First-principles data

We ran DFT-HSE06 on a substitutional barium impurity at the hafnium site next to an interstitial copper atom (Ba_Hf–Cu_i) in monoclinic hafnium dioxide (charge 0, spin 1/2, about C1 symmetry, nucleus: Hf with 7 O at 2.06 to 2.22 Å and 1 Cu at 2.55 Å, 2.55 Å from the atom with the most spin) and found that its net spin within the atom's Voronoi cell is -0.005 electrons and its d-projected spin magnetization within the atom's PAW sphere is -0.004 electrons.